Calculated properties

Ga_In (site 2 of 4) in As4 In7 Sb3 (#1) (1 in 14) was studied in PET-MAD-S 1.6 (machine-learned potential), where its substitution energy E_sub equals 0.0 eV.